PET-OMat-S (machine-learned potential) gives CdHgTeS in Cc, no. 9 an energy of mixing from CdHgS2 and CdHgTe2 in the I-42d structure of 14.58 meV/atom.